* hydroxylated monoclinic HfO2(-111), with 2.3 terminal OH and 2.3 bridging OH per nm², Hf atom (in C9H17HfN2; bonded to 2 N and 5 C, and to 2 O of the surface) of the adsorbed product of the step O-H* + HfCp(NMe2)3 → O-Hf(C5H5)(NMe2)2* + HNMe2, coverage 0.76 per nm²: PBEsol ΔSCF on r2SCAN+rVV10 geometries (remark: its lab check passed, but had no case like this; its calibration, in a metal, may not carry over; the product may have lower forms; less sure for a transition metal in a compound) E_B(Hf 4f7/2) (adsorbate-free surface E_vac = 0, calibrated to one experimental line) 20.75 eV
* gaseous [V(vinyl)4]2: PBE0-D3(BJ) (remark: a ground state's spin is unsure; a species has a lower, rearranged form) energy of the BS singlet above the triplet 1.6 kJ mol⁻¹
* InGaZnO4 (amorphous), In atom (bonded to 6 O; 3.92 Å from the defect) at an O vacancy holding two H (charge +2; as one H on metal and a hydroxyl; the missing O was bonded to 2 Ga and 1 Zn; nearest metals Ga at 1.8 Å, Ga at 1.9 Å, Zn at 2.5 Å, Zn at 3.9 Å and Ga at 3.9 Å): LAK on r2SCAN geometries (remark: such values missed their lab check, which had only other elements; a learned potential made the glass) ¹¹⁵In C_Q -261 MHz
* CrB-type ZrAl, monocrystalline with (010) top facet, current flow along [100], zero surface specularity: r2SCAN + a Boltzmann size-effect model (remark: not checked against measurements; its bulk resistivity comes from a calculation that missed its lab check) 295 K resistivity of a square nanowire, 5 nm × 5 nm cross-section 25.9 uOhm cm, 295 K resistivity of a square nanowire, 10 nm × 10 nm cross-section 21.4 uOhm cm, 295 K resistivity of a square nanowire, 20 nm × 20 nm cross-section 19.2 uOhm cm
* monoclinic ZrO2(-111), hydroxylated (4.5 bridging OH per nm²), reaction O-H* + MoCp2H2 → O-MoH2(C5H5)* + CpH (MoCp2H2 = bis(cyclopentadienyl)dihydridomolybdenum), cell footprint 1.33 nm², gas pressure set to 10 Pa: transition-state theory on rev-vdW-DF2//r2SCAN+rVV10 (remark: this method missed its lab check on sticking probabilities) log10 of the backward rate constant (s⁻¹) at 250 °C 7.0, log10 of the reactive sticking probability at 250 °C -11.4
* a single Rh adatom on Mo(110), with half a layer of O in threefold hollows (2×1): RPBE (remark: the same calculation in r2SCAN+rVV10 missed its lab check on barriers; the adatom is metastable, as it's lower once it enters or rearranges the surface) adatom migration barrier for hopping in the most favourable direction 0.778 eV, hopping diffusion barrier E_hop along the next-easiest direction after the easiest 1.282 eV
* perovskite-type CaTiO3, (111) film at +2% biaxial strain, space group Pc, pseudocubic axes a ≤ b ≤ c: DFT (PBEsol) (remark: the same calculation in PBEsol on the r2SCAN+rVV10 structure missed its lab check) electronic contribution to the permittivity along a 6.12, electronic dielectric constant ε_∞ along b 6.12, cc component of the high-frequency dielectric tensor ε_∞ 5.93
* cubic zirconium trialuminide (Al3Zr) (Pm-3m), aluminum on the zirconium site: RPBE + dilute-defect thermodynamics with r2SCAN vibrations (remark: not checked against measurements) base-10 logarithm of the equilibrium number of defects per lattice site at 400 °C in the stoichiometric compound -10.0, log10 c_eq (per lattice site) at 400 °C, Al-rich by 0.2 at.% -7.1, log10 c_eq (per lattice site) at 400 °C, Zr-rich by 0.2 at.% -12.6